Simulation summary

Within r²SCAN+rVV10, amorphous Ge35As17Te48 (remark: a learned potential made the glass) is found to have a density of 5.354 g/cm³, a Young's modulus of 25.6 GPa, a mean coordination of 2.87, a mean bond length of 2.632 Å and a formation energy of 0.0680 eV/atom.
amorphous Si39Te61 was studied in r²SCAN+rVV10 (remark: a learned potential made the glass), where its density equals 4.296 g/cm³, its Young's modulus equals 21.6 GPa, its mean coordination equals 2.79, its mean bond length equals 2.519 Å and its formation energy equals 0.0265 eV/atom.